First-principles data

optB88-vdW//rev-vdW-DF2 gives the reaction AlH3* + ScI3* → AlH3I* + ScI2* on Al/Sc-terminated Al3Sc(111) (remark: the same calculation in rev-vdW-DF2 missed its lab check; the barrier may be too low, as DFT didn't follow the whole path; the top lies below the separated reactants or products) an activation energy relative to the separately adsorbed reactants of 1.39 eV.